Calculated properties

An ordered monolayer of the thiol C11H24OS (R-SH → RS* + ½ H2, R = 11-hydroxyundecyl) on bare Pt(111) (3.75 molecules per nm², 1 per cell) was studied in rev-vdW-DF2 (remark: this kind of calculation missed its lab check; such tilts were far too large), where its chain tilt with respect to the substrate normal equals 48 deg.